According to r²SCAN, MnCrNbTi (F-43m) has an absorption of a small sphere in water (400 to 700 nm) of 8.2 μm²/μm³ and an absorption of a small sphere in water (700 to 1350 nm) of 5.6 μm²/μm³.
At the r²SCAN level, Rh4NbTi3 (Pmma) shows an absorption of a small sphere in water (400 to 700 nm) of 11 μm²/μm³ and an absorption of a small sphere in water (700 to 1350 nm) of 4.6 μm²/μm³.
At the r²SCAN level, ZnPd6As (P4/mmm) shows an absorption of a small sphere in water (400 to 700 nm) of 11 μm²/μm³ and an absorption of a small sphere in water (700 to 1350 nm) of 3.1 μm²/μm³.
At the r2SCAN+rVV10 level, La6As3Te2Se (C2/m) shows an absorption of a small sphere in water (400 to 700 nm) of 8.1 μm²/μm³ and an absorption of a small sphere in water (700 to 1350 nm) of 19 μm²/μm³.
At the r²SCAN level, Ni9FeTi2 (P4/mmm) shows an absorption of a small sphere in water (400 to 700 nm) of 8.4 μm²/μm³ and an absorption of a small sphere in water (700 to 1350 nm) of 2.0 μm²/μm³.
At the r²SCAN level, Ga2Ir2MgCa (P-3m1) shows an absorption of a small sphere in water (400 to 700 nm) of 21 μm²/μm³ and an absorption of a small sphere in water (700 to 1350 nm) of 4.4 μm²/μm³.
According to r²SCAN, Hf2TiZn5 (I4/mmm) has an absorption of a small sphere in water (400 to 700 nm) of 15 μm²/μm³ and an absorption of a small sphere in water (700 to 1350 nm) of 5.1 μm²/μm³.
According to r²SCAN, ZnZr5Sb3 (P6_3/mcm) has an absorption of a small sphere in water (400 to 700 nm) of 16 μm²/μm³ and an absorption of a small sphere in water (700 to 1350 nm) of 5.0 μm²/μm³.
According to r²SCAN, Al7Ga12Zn (R-3) has an absorption of a small sphere in water (400 to 700 nm) of 2.9 μm²/μm³ and an absorption of a small sphere in water (700 to 1350 nm) of 0.77 μm²/μm³.
According to r²SCAN, ZnFe2Sc3 (P4/mmm) has an absorption of a small sphere in water (400 to 700 nm) of 19 μm²/μm³ and an absorption of a small sphere in water (700 to 1350 nm) of 7.1 μm²/μm³.
According to r²SCAN, BiPdMg2 (P4/mmm) has an absorption of a small sphere in water (400 to 700 nm) of 22 μm²/μm³ and an absorption of a small sphere in water (700 to 1350 nm) of 2.0 μm²/μm³.
According to r2SCAN+rVV10, Y6GeTe2Se3 (C2/m) has an absorption of a small sphere in water (400 to 700 nm) of 18 μm²/μm³ and an absorption of a small sphere in water (700 to 1350 nm) of 19 μm²/μm³.
According to r2SCAN+rVV10, Bi4AuPd (I4/mcm) has an absorption of a small sphere in water (400 to 700 nm) of 11 μm²/μm³ and an absorption of a small sphere in water (700 to 1350 nm) of 3.6 μm²/μm³.
At the r²SCAN level, In2Ir2Co2MnTi (P-4m2) shows an absorption of a small sphere in water (400 to 700 nm) of 9.0 μm²/μm³ and an absorption of a small sphere in water (700 to 1350 nm) of 3.7 μm²/μm³.
At the r²SCAN level, CrTi (P6_3/mmc) shows an absorption of a small sphere in water (400 to 700 nm) of 11 μm²/μm³ and an absorption of a small sphere in water (700 to 1350 nm) of 3.7 μm²/μm³.
According to r²SCAN, Al2CuLaSi (I4mm) has an absorption of a small sphere in water (400 to 700 nm) of 13 μm²/μm³ and an absorption of a small sphere in water (700 to 1350 nm) of 4.8 μm²/μm³.
According to r²SCAN, RhPdPtSn (F-43m) has an absorption of a small sphere in water (400 to 700 nm) of 19 μm²/μm³ and an absorption of a small sphere in water (700 to 1350 nm) of 5.6 μm²/μm³.
According to r²SCAN, Sc3Y5S8 (R-3m) has an absorption of a small sphere in water (400 to 700 nm) of 64 μm²/μm³ and an absorption of a small sphere in water (700 to 1350 nm) of 2.8 μm²/μm³.
At the r²SCAN level, La2CF (R-3m) shows an absorption of a small sphere in water (400 to 700 nm) of 14 μm²/μm³ and an absorption of a small sphere in water (700 to 1350 nm) of 20 μm²/μm³.
At the r²SCAN level, Ni2Ge3 (Pnma) shows an absorption of a small sphere in water (400 to 700 nm) of 11 μm²/μm³ and an absorption of a small sphere in water (700 to 1350 nm) of 3.9 μm²/μm³.
According to r²SCAN, Ni9CeSi4 (I4/mcm) has an absorption of a small sphere in water (400 to 700 nm) of 20 μm²/μm³ and an absorption of a small sphere in water (700 to 1350 nm) of 6.1 μm²/μm³.
According to r²SCAN, Al2Ga5La5 (C2/m) has an absorption of a small sphere in water (400 to 700 nm) of 18 μm²/μm³ and an absorption of a small sphere in water (700 to 1350 nm) of 5.5 μm²/μm³.
According to r2SCAN+rVV10, AgCuIn2Se4 (I-42m) has an absorption of a small sphere in water (400 to 700 nm) of 8.0 μm²/μm³ and an absorption of a small sphere in water (700 to 1350 nm) of 2.8 μm²/μm³.
At the r²SCAN level, Ga4PdNi3Y2 (P-4m2) shows an absorption of a small sphere in water (400 to 700 nm) of 23 μm²/μm³ and an absorption of a small sphere in water (700 to 1350 nm) of 5.3 μm²/μm³.